First-principles data

| Crystal | Case | Method | Remark | Result |
|---|---|---|---|---|
| bare W(110) | reaction MoCl5 → MoCl4* + Cl* at a full inhibitor layer of 1-hexene (bound by BuCHCH2 → C6H11* + ½ H2; 3.4 per nm²), 1.48 nm² cell | optB88-vdW//r2SCAN+rVV10 | not checked against measurements; other bonds change too; the inhibitors move aside, over an unknown barrier | reaction energy from the separated reactants to the adsorbed products -3.44 eV |
| bare Ru(0001) | ordered monolayer of the carboxylic acid C7H6O2 (R-COOH → RCOO* + ½ H2, R = phenyl), 3.17 molecules per nm², 1 per cell | rev-vdW-DF2 | this kind of calculation missed its lab check; such changes were mostly too negative | coating-induced work function change -1.62 eV |
| an isolated pair of neutral V and Ni atoms | lowest electronic state found, head-on collision, by centre-of-mass energy | scalar-relativistic ωB97M-V | not checked against measurements | classical turning point at 1000 eV 0.514 Å; classical turning point at 3000 eV 0.3543 Å |
| amorphous In-Ga-Zn oxide (In:Ga:Zn = 4:1:1) | In atom (bonded to 5 O; to 6 O without the defect; 2.60 Å from the defect) at an O vacancy (charge +2; the missing O was bonded to 3 In and 1 Ga; nearest metals Ga at 2.1 Å, In at 2.5 Å, In at 2.5 Å, In at 2.6 Å and Zn at 2.8 Å) | r²SCAN | such values missed their lab check, which had only other elements; a learned potential made the glass | ¹¹⁵In quadrupole coupling C_Q (eQV_zz/h) -247 MHz; EFG tensor asymmetry 0.47 |
| entrance complex for the WOF3 + HF abstraction channel of the gas-phase H + WOF4 reaction | calculated as a doublet | ωB97X-D3(BJ) | - | distance between the W and F atoms whose bond is broken in the reaction 1.85 Å; Mayer bond order (MBO) of the W–F bond cleaved during the reaction 1.02; separation of the hydrogen and fluorine atoms between which the reaction forms a bond 3.50 Å; H-F MBO (bond formed on reaction) 0.00 |
| alpha-aluminum(III) oxide | C-C pair (C_Al–C_O), charge +3, C1 symmetry, local vibrational mode: the 3rd highest of 4, shared by the defect's C and C | r²SCAN | the structure may be metastable in r2SCAN | angle between the c axis and the displacement of the defect C atom farther from its nearest O 67 deg |
| a-InGaZnO4 (cooling rate 3 K/ps) | In atom (neighbours O at 2.04, 2.08, 2.17, 2.17 and 2.32 Å; nearest metal In at 3.15 Å; 4.93 Å from the defect) at an O vacancy (charge +1; the missing O was bonded to 1 In, 1 Ga and 2 Zn; nearest metals Zn at 1.9 Å, Ga at 2.0 Å, In at 2.5 Å, Zn at 2.9 Å and Ga at 3.7 Å) | HSE06 on r2SCAN geometries | a learned potential made the glass; this form is never the stable one in HSE06 | s-orbital spin population in the atom's PAW sphere 0.004 electrons; on-site p spin magnetisation within the PAW radius 0.003 electrons; d contribution to the atomic spin moment inside the PAW sphere 0.001 electrons |
| amorphous mixed oxide of indium, gallium and zinc in the atomic proportions 1:1:4 | Zn atom (bonded to 4 O; 3.68 Å from the defect) at interstitial H (charge -1; as H on metal; nearest metals Zn at 1.7 Å, In at 1.8 Å, Zn at 2.6 Å, Ga at 3.2 Å and Zn at 3.2 Å) | LAK on r2SCAN geometries | such values missed their lab check; a learned potential made the glass; usually not the lowest form at this charge | ⁶⁷Zn quadrupolar coupling constant C_Q 12.6 MHz |